Calculated properties

formula  space group  case  method  remark  result
the Al vacancy on Al-terminated D513 Ni2Al3(10-10)  -  ideal cut, lowest-energy termination  RPBE  not checked against measurements  ΔE<sub>f</sub>^eff vs. stoichiometric bulk at 300 °C 0.62 eV
the Ca vacancy on Ca-terminated C15 Al2Ca(311)  -  ideal cut, lowest-energy termination  r²SCAN  not checked against measurements; its lowest form is Al vacancy plus Al on Ca's site; this ideal face wouldn't be stable in equilibrium  ΔE<sub>f</sub>^eff vs. stoichiometric bulk at 300 °C 0.86 eV
single Al vacancy at the Al-terminated RuAl(111) surface (CsCl type)  -  most stable termination, unreconstructed  r²SCAN  not checked against measurements; this ideal face wouldn't be stable in equilibrium; uses lower magnetic states in which it wasn't relaxed  ΔE<sub>f</sub>^eff vs. stoichiometric bulk at 300 °C 0.37 eV
Hf vacancy on Al-terminated D022 Al3Hf(112)  -  lowest-energy surface reconstruction found within the (1×1) cell  r²SCAN  not checked against measurements  ΔE<sub>f</sub>^eff vs. stoichiometric bulk at 300 °C 0.27 eV
PtAl  P213  Pt vacancy  PBEsol  the same calculation in r2SCAN missed its lab check on diffusion in compounds  defect formation energy (effective), E<sub>f</sub>^eff, for the on-stoichiometry crystal at 300 °C 1.56 eV
Ru2Si  Pnma  Ru on Si's site paired with one Si vacancy  r²SCAN  this method missed its lab check on diffusion in compounds; its lowest form is Ru vacancy plus 2 × Ru on Si's site  defect formation energy (effective), E<sub>f</sub>^eff, for the on-stoichiometry crystal at 300 °C 3.14 eV
single Lu vacancy at the Lu-terminated LuSi(010) surface (CrB type)  -  most stable termination, unreconstructed  PBEsol  not checked against measurements; uses lower magnetic states in which it wasn't relaxed; this ideal face wouldn't be stable in equilibrium  ΔE<sub>f</sub>^eff vs. stoichiometric bulk at 300 °C 0.56 eV
Y adatom on the Si/Y-terminated (001) surface of CrB-type YSi  -  ideal, unreconstructed surface  PBEsol  not checked against measurements; this ideal face wouldn't be stable in equilibrium  ΔE<sub>f</sub>^eff vs. stoichiometric bulk at 300 °C 1.54 eV
Ti<sub>5</sub>Si<sub>3</sub>  P6<sub>3</sub>/mcm  titanium vacancy  r²SCAN  this method missed its lab check on diffusion in compounds; uses lower magnetic states in which it wasn't relaxed  defect formation energy (effective), E<sub>f</sub>^eff, for the on-stoichiometry crystal at 300 °C 2.67 eV
Mo<sub>5</sub>Si<sub>3</sub>  I4/mcm  V_Mo–V_Si complex  PBEsol  the same calculation in r2SCAN missed its lab check on diffusion in compounds  defect formation energy (effective), E<sub>f</sub>^eff, for the on-stoichiometry crystal at 300 °C 2.84 eV
Cu2Al3  P-3m1  Al vacancy  r²SCAN  this method missed its lab check on diffusion in compounds; its lowest form is Cu vacancy plus Cu on Al's site  defect formation energy (effective), E<sub>f</sub>^eff, for the on-stoichiometry crystal at 300 °C 0.39 eV
OsSi  Pm-3m  silicon self-interstitial  RPBE  not checked against measurements  defect formation energy (effective), E<sub>f</sub>^eff, for the on-stoichiometry crystal at 300 °C 6.07 eV